First-principles data

With HSE06, we obtain for a gallium-for-iron substitution in full-Heusler FeCo2Si (on 1 of 8 sublattice sites) (remark: doubtful: it includes the strain energy of another functional's geometry) a ΔE_sub of 1.0 eV.
With r2SCAN, we obtain for a niobium-for-vanadium substitution in monoclinic VLaO4 (on 1 of 4 sublattice sites) a ΔE_sub of -0.2 eV.
Calculations on a lutetium-for-lanthanum substitution in ZnIrYLa in F-43m, no. 216 (on 1 of 8 sublattice sites) with PET-OMat-S (machine-learned potential) yield a ΔE_sub of -0.5 eV.
Calculations on an arsenic-for-germanium substitution in V2Sc2GeSi in P4mm, no. 99 (on 1 of 4 sublattice sites) with SevenNet-l3i5 (machine-learned potential) yield a ΔE_sub of -0.7 eV.
Calculations on a silicon-for-carbon substitution in SnAlNb4C2 in P-6m2, no. 187 (on 1 of 8 sublattice sites) with BEEF-vdW yield a ΔE_sub of 2.7 eV.
Calculations on P substituting for O (next to 1 Al) in Ca3Al2O6 in I4/mmm (1 in 30) with HSE06 (remark: doubtful: it includes the strain energy of another functional's geometry) yield a ΔE_sub of 7.6 eV.
Calculations on a nickel-for-platinum substitution (site 3 of 5) in Cu5Pt7 in C2, no. 5 (on 1 of 21 sublattice sites) with r2SCAN yield a ΔE_sub of 0.2 eV.
With vdW-DF3-opt2, we obtain for a tin-for-aluminum substitution in AlPtLa2 in R3m, no. 160 (on 1 of 8 sublattice sites) (remark: doubtful: it includes the strain energy of another functional's geometry) a ΔE_sub of -0.2 eV.
With r2SCAN, we obtain for K substituting for Y in YVO4 in I41/amd (1 in 6) a ΔE_sub of 11.5 eV.
With PBEsol, we obtain for an aluminum-for-iron substitution (next to 8 Fe) in IrFe3 in Fm-3m, no. 225 (on 1 of 24 sublattice sites) a ΔE_sub of -0.8 eV.
With HSE06, we obtain for an iron-for-platinum substitution in Cu3Au-type Cu3Pt (on 1 of 8 sublattice sites) (remark: doubtful: it includes the strain energy of another functional's geometry) a ΔE_sub of 1.3 eV.
Calculations on a titanium-for-zirconium substitution in reidite (ZrSiO4) in I4_1/a, no. 88 (on 1 of 4 sublattice sites) with r2SCAN yield a ΔE_sub of 2.5 eV.
Calculations on an indium-for-molybdenum substitution (site 3 of 3) in CrMo7N8 in P3m1, no. 156 (on 1 of 14 sublattice sites) with PBEsol yield a ΔE_sub of 4.3 eV.
Calculations on Ag substituting for Au in AuTlS2 in P4/mbm (1 in 8) with BLYP (remark: doubtful: it includes the strain energy of another functional's geometry) yield a ΔE_sub of 0.3 eV.
Calculations on an arsenic-for-tellurium substitution (site 3 of 3) in ZnCd4Se2Te3 in C2, no. 5 (on 1 of 9 sublattice sites) with PBEsol yield a ΔE_sub of 1.4 eV.
With vdW-DF2, we obtain for a cobalt-for-chromium substitution (14-fold site) in Cr3MoV4 in Pmmm, no. 47 (on 1 of 12 sublattice sites) (remark: doubtful: it includes the strain energy of another functional's geometry) a ΔE_sub of -0.5 eV.